Calculated properties

GW (G0W0 from r2SCAN) gives Tb2Ti2O5S2 (#139) (remark: 4f levels left out) a calculated band gap of 2.51 eV.

r2SCAN+rVV10 gives RbCl (#221) a number of electrons in occupied 4p states per Rb atom of 6.0, a band center ε_4p − E_VBM of occupied Rb states of -8.75 eV, a number of electrons in occupied 3p states per Cl atom of 5.8 and a band center ε_3p − E_VBM of occupied Cl states of -0.66 eV.

r²SCAN predicts that Pd8Ge (#139) has an average Bader charge of Pd of -0.07 e and an average Bader charge of Ge of 0.53 e.

r²SCAN predicts that Mg4Rh3Ag (#139) has a single-crystal elastic constant C11 of 198 GPa, a single-crystal elastic constant C12 of 55.6 GPa, a single-crystal elastic constant C13 of 84.5 GPa, a single-crystal elastic constant C33 of 164 GPa, a single-crystal elastic constant C44 of 71.2 GPa and a single-crystal elastic constant C66 of 43.8 GPa.

r2SCAN shifted to the HSE06 gap predicts that Hg2Mo5O16 (#13) has an E_onset (direct absorption, α = 1/μm) of 3.35 eV, a calculated E_onset − Eg of 0.12 eV, an E_onset (direct absorption, α = 10/μm) of 3.42 eV, a coefficient of direct absorption for 589 nm light of 0.00 per μm and an ideal solar cell efficiency for a 0.5 μm thick absorber with direct absorption only of 1.9 %.

r²SCAN gives VPd2Au5 (#55) a formation energy from the elements of -0.15 eV/atom.

HSE06 gives K4CaUSi4O14 (#118) a calculated lowest direct bandgap of 4.12 eV, a calculated Eg^SOC of 4.01 eV and a calculated direct gap Eg,dir with spin-orbit coupling included of 4.01 eV.

HSE06 gives RbFeF4 (#59) a magnitude of the largest Fe magnetic moment within atomic spheres of 4.06 μB and a magnitude of the largest F magnetic moment within atomic spheres of 0.12 μB.

r²SCAN gives Ni2RhCu (#123) an average QTAIM atomic volume of Ni of 10.8 Å3, an average QTAIM atomic volume of Rh of 14.0 Å3 and an average QTAIM atomic volume of Cu of 11.2 Å3.

HSE06 gives SrNbH5 (#58) a calculated lowest direct bandgap of 0.45 eV, a calculated Eg^SOC of 0.32 eV and a calculated direct gap Eg,dir with spin-orbit coupling included of 0.45 eV.

r²SCAN predicts that MgAu2Sb (#123) has an ε′(633 nm) of 5.7 and an imaginary dielectric function ε2(633 nm) of 26.

r²SCAN gives MgNiPtGa (I-4m2) a number of electrons in occupied 3d states per Ni atom of 9.0, a centroid of the occupied Ni 3d PDOS (EF = 0) of -1.86 eV, a number of electrons in occupied 5d states per Pt atom of 9.2, a centroid of the occupied Pt 5d PDOS (EF = 0) of -4.10 eV, a number of electrons in occupied 4s states per Ga atom of 1.3 and a centroid of the occupied Ga 4s PDOS (EF = 0) of -7.56 eV.

r²SCAN predicts that Eu3Al2Ge4 (#12) has a resistivity–mean free path product along the worst axis of 128 ×10⁻¹⁶ Ω m² and a current spin polarization of 76 %.

r2SCAN+U predicts that La4Ni3FeO12 (#2) has a Vzz(Fe) of 0.74 ×10²¹ V/m² and a Fe-site field-gradient asymmetry parameter of 0.55.

r²SCAN predicts that YRh2In2 (P21/m) has an average QTAIM atomic volume of Y of 15.7 Å3, an average QTAIM atomic volume of Rh of 22.7 Å3 and an average QTAIM atomic volume of In of 20.7 Å3.

r²SCAN predicts that Sc2Fe3Co (#194) has a total magnetic moment per atom of 1.15 μB per atom.

r²SCAN gives K2TcO2F4 (#12) a number of electrons in occupied 2p states per F atom of 5.6 and a band center ε_2p − E_VBM of occupied F states of -3.61 eV.

r2SCAN+rVV10 predicts that C10H20N2O3 (#1) has an average Bader charge of C of 0.48 e, an average Bader charge of H of 0.08 e, an average Bader charge of O of -1.24 e and an average Bader charge of N of -1.30 e.

r2SCAN+U gives KBa2PuO6 (#14) a plutonium site moment of 1.25 μB.

r²SCAN gives CaNiGeH (#129) an imaginary part of the interband dielectric function at 3 eV of 6.4 and an imaginary part of the interband dielectric function at 5 eV of 6.4.

r²SCAN gives RbK2PbF8 (P2/m) an atomic volume of 19.6 A^3/atom.

r2SCAN+rVV10 predicts that C7H16ClNO4 (P21) has an atomic volume of 8.0 A^3/atom.

r²SCAN gives Hf3MnRh2 (P4/mmm) a number of electrons in occupied 5d states per Hf atom of 2.9, a centroid of the occupied Hf 5d PDOS (EF = 0) of -2.93 eV, a number of electrons in occupied 3d states per Mn atom of 6.0, a centroid of the occupied Mn 3d PDOS (EF = 0) of -1.48 eV, a number of electrons in occupied 4d states per Rh atom of 8.3 and a centroid of the occupied Rh 4d PDOS (EF = 0) of -3.51 eV.

r²SCAN gives Ba3Ga3N5 (#15) a bulk modulus B of 85 GPa.